## gaseous NH2Cl, name: chloroamine
binary-encounter-Bethe (BEB) theory on Hartree-Fock orbitals with an ωB97M-V threshold results
remark: not checked against measurements
total ionization cross section at an incident electron energy of 12 eV: 0.190 Å²
total ionization cross section at an incident electron energy of 15 eV: 0.787 Å²
total ionization cross section at an incident electron energy of 20 eV: 2.02 Å²
total ionization cross section at an incident electron energy of 30 eV: 3.85 Å²
total ionization cross section at an incident electron energy of 50 eV: 5.43 Å²
total ionization cross section at an incident electron energy of 70 eV: 5.79 Å²

## Hf0.5Zr0.5O2 (Pbcn, SG 60) with titanium at 37.5% of cation sites, unstressed, disorder represented by a single Ti12Hf10Zr10O64 quasirandom cell
r2SCAN results
remark: not checked against measurements
theoretical band gap Eg (counting any defect levels): 3.4 eV

## gaseous CHI⁻, doublet, anion of: iodomethylene
ωB97X-D3(BJ) results
r(C-H): 1.119 Å
r(C-I): 2.242 Å
angle between the C–H and C–I bonds: 95 deg

## Si(100)-(2×1), with one OH and one H on each dimer, and every OH on the same side of the row, C atom (bonded to 3 H and In; one of 3 alike) of intact adsorbed InMe3, coverage 0.85 per nm²
HSE06 ΔSCF on r2SCAN+rVV10 geometries results
remark: not checked against measurements
C 1s core-electron binding energy shift (ΔCEBE) from C attached to 3 H and one In in gaseous Me3In: -1.84 eV

## InGaZnO4 in a low-density amorphous state at 4.75 g/cm³, O atom (bonded to 3 Zn at 1.85 to 1.91 Å), defect-free, melt-quenched sample 7
r2SCAN results
remark: such values missed their lab check; a learned potential made the glass
¹⁷O quadrupole coupling constant (C_Q): 4.15 MHz
EFG asymmetry parameter η: 0.54

## epsilon-CoSi, Zr_Co
r2SCAN results
remark: not checked against measurements
lowest eigenvalue of the elastic dipole tensor (positive for lattice expansion): 24.7 eV
intermediate eigenvalue of the elastic dipole tensor (positive for lattice expansion): 24.7 eV
largest principal value of the elastic dipole tensor (positive for lattice expansion): 33.1 eV

## CHOH* → CH* + OH* on Ir(111)
rev-vdW-DF2 results
remark: this method missed its lab check
forward activation barrier from the adsorbed reactant: 0.59 eV

## amorphous phase of In-Ga-Zn-O with 1:1:2 cation stoichiometry, H atom (neighbours Zn at 1.68 Å (which has 3 O), In at 1.97 Å (4 O); nearest O at 2.50 and 2.56 Å) at interstitial H (charge -1; as H on metal; nearest metals Zn at 1.7 Å, In at 2.0 Å, Zn at 2.5 Å, Ga at 3.1 Å and Zn at 3.1 Å)
HSE06 on r2SCAN geometries results
remark: such values missed their lab check, which had only other elements; a learned potential made the glass; usually not the lowest form at this charge; the sign means little, as η is near 1
²H quadrupole coupling C_Q (eQV_zz/h): 0.039 MHz
EFG asymmetry parameter η: 0.92

## amorphous MoO3 slab with a surface OH density of 4.1 per nm², modeling the native oxide on molybdenum, HfCl4 adsorbed on a full inhibitor layer of 3-hexyne (bound by hexyne + H* → C6H11*; 2.7 per nm²), less one molecule per cell,, in-plane cell area 1.46 nm²
optB88-vdW//r2SCAN+rVV10 results
remark: not checked against measurements; one patch of a glass that a learned potential made
adsorption energy for molecular (undissociated) adsorption, negative if favorable: -1.12 eV

## two-atom system of uncharged Li and Ti in free space, lowest state found, head-on (180° c.m. scattering), c.m. energies
scalar-relativistic r2SCAN results
remark: not checked against measurements; r2SCAN's free Ti atom has a configuration that isn't the lowest in CCSD(T)
classical turning point at 1 eV: 1.760 Å
classical turning point at 3 eV: 1.470 Å
classical turning point at 10 eV: 1.149 Å
classical turning point at 30 eV: 0.901 Å
classical turning point at 100 eV: 0.629 Å

## amorphous SiO2 with 4.1 OH per nm², reaction O-H* + Si2H6 → O-SiH3* + SiH4 (first ligand exchange), 1.45 nm² cell
ωB97M-V//r2SCAN+rVV10 with a CCSD(T) cluster correction results
remark: r2SCAN+rVV10 missed its lab check on barriers; one patch of a glass that a learned potential made
activation energy from the adsorbed state: 2.07 eV
energy of the transition state above the separated reactants: 1.50 eV
activation energy of the reverse reaction starting from the adsorbed products: 3.03 eV
max(Ej − Ei) over all states i and later states j of the reaction path, including the desorbed state: 2.07 eV

## bare Ru(0001) vs. a-Al2O3 (7.2 OH/nm²), initial uptake of bis(ethylcyclopentadienyl)ruthenium after the inhibitor 3-hexyne (100 Pa; a layer with a one-molecule gap in each cell wherever it stays), P_prec = 10 Pa
transition-state theory on r2SCAN+rVV10 (no better than guessing on published processes) results
remark: this method missed its lab check on sticking probabilities; first steps on ideal surfaces, not a film's selectivity; one patch of a glass that a learned potential made; the slab has a lower form; this approach missed its lab check on selectivity; uptake on Ru(0001) is rough
log10 of the ratio of the uptake rate on Ru(0001) to that on Al2O3 at 150 °C: 13.3
log10 of the ratio of the uptake rate on Ru(0001) to that on Al2O3 at 250 °C: 10.8
log10 of the ratio of the uptake rate on Ru(0001) to that on Al2O3 at 350 °C: 9.3

## bare W(110), reaction C5HF6O2* + H2 → Hhfac + H* at a full inhibitor layer of hexafluoroacetylacetone (enol) (bound by Hhfac → C5HO2F6* + ½ H2; 2.0 per nm²), 1.48 nm² cell
RPBE//r2SCAN+rVV10 results
remark: r2SCAN+rVV10 missed its lab check on layers' densities and losses
saddle-point energy relative to the isolated reactants: 1.02 eV
largest step barrier relative to a minimum on the path: 1.98 eV
energy change of reaction from isolated reactants to adsorbed products: 0.47 eV
reaction energy to the fully separated products, referenced to the separated reactants: 0.74 eV
energy cost of desorbing the volatile by-product: 0.28 eV

## the gas-phase reaction In(OEt) → In(OH) + C2H4
ωB97M-V//PBE0-D3(BJ) results
remark: not checked against measurements
reaction enthalpy change, ΔH_rxn (298 K): 50.9 kJ mol⁻¹
ΔG_rxn at 298 K and 1 bar: 8 kJ mol⁻¹
ΔG_rxn at 500 K and 1 bar: -24 kJ mol⁻¹
ΔG_rxn at 700 K and 1 bar: -56 kJ mol⁻¹

## monoclinic HfO2 [P21/c], C on O's site next to interstitial H, on the O site with 3 Hf neighbours at a mean 2.08 Å, net spin 0 μB at charge +1 and 1 μB at charge 0
r2SCAN results
remark: it has rearranged away from the named sites; a lower electronic state was found; one charge is never the lowest (negative U); one vibration describes it poorly; from an extrapolated curve; such values missed their lab check
Huang–Rhys S of the final charge state 0 after a vertical transition at the geometry of charge state +1: 67

## amorphous phase of In-Ga-Zn-O with 3:1:1 cation stoichiometry, Zn atom (bonded to 4 O; to 5 O without the defect; 2.56 Å from the defect) at an O vacancy holding one H (charge -1; as H on metal; the missing O was bonded to 2 In and 2 Zn; nearest metals Zn at 2.0 Å, In at 2.3 Å, In at 2.4 Å, Ga at 2.5 Å and Zn at 2.6 Å)
r2SCAN results
remark: such values missed their lab check; a learned potential made the glass; it may ionize in a larger cell; metals trap two of the electrons, and in HSE06 such forms are almost never as stable as charge +1
⁶⁷Zn C_Q: 15.2 MHz
EFG asymmetry parameter η: 0.61